formula & system & method & remark & shortest distance from the molecule's H to the surface's Hf [Å] & height of the precursor's Hf above the undisturbed layer's top heavy atom [Å] & net Bader charge of the adsorbed molecule [e] \\
\hline
amorphous HfO2 with 6.7 OH per 100 Å² of surface & tetrakis(tert-butoxo)hafnium adsorbed on a full inhibitor layer of bis(dimethylamino)dimethylsilane (bound by SiMe2(NMe2)2 + H* → SiC4H12N* + C2H7N; 1.7 per nm²), less one molecule per cell,, 1.19 nm² cell & r2SCAN+rVV10 & crowded by its periodic images; one patch of a glass that a learned potential made & 3.03 & -0.4 & -0.01 \\